Q: What does RPBE//r²SCAN+rVV10 give for the etch step (*O)2SiCl2 + Cl2(g) → (*O)SiCl3 + *OCl (Cl2 breaking the Si-O back bond; once the site has reacted with 1 HCl) on α-cristobalite SiO₂(101) slab terminated with Cl at an areal density of 4.9 nm⁻² (A_cell = 1.63 nm²) (remark: r2SCAN+rVV10 missed its lab check on barriers; a lower path may exist)?
A: The intrinsic activation barrier (referenced to the adsorbed reactants) is 2.66 eV, the ΔETS vs. isolated reactants is 2.88 eV, the activation energy of the reverse reaction is 0.88 eV and the Ea,overall (largest value of later-state energy minus earlier-state energy) is 2.88 eV.